Simulation summary

amorphous Ga2O3, O atom (bonded to 3 Ga; 3.05 Å from the defect) at an O vacancy holding two H (charge +2; as one H on metal and a hydroxyl; the missing O was bonded to 3 Ga; nearest metals Ga at 1.8 Å, Ga at 1.9 Å, Ga at 2.3 Å, Ga at 3.0 Å and Ga at 3.7 Å) / r²SCAN (remark: such values missed their lab check; a learned potential made the glass) / oxygen-17 quadrupolar coupling C_Q: 6.30 MHz / EFG asymmetry parameter η: 0.03
amorphous In-Zn oxide (In:Zn = 2:1), O atom (bonded to 4 In; 3.70 Å from the defect) at an O vacancy holding one H (charge +1; as H on metal; the missing O was bonded to 3 In and 1 Zn; nearest metals In at 2.3 Å, In at 2.4 Å, In at 2.4 Å, Zn at 2.7 Å and In at 2.9 Å) / r²SCAN (remark: such values missed their lab check; a learned potential made the glass; the structure isn't a minimum in HSE06; includes a lasting rearrangement of the glass) / oxygen-17 quadrupolar coupling C_Q: 1.93 MHz / EFG asymmetry parameter η: 0.46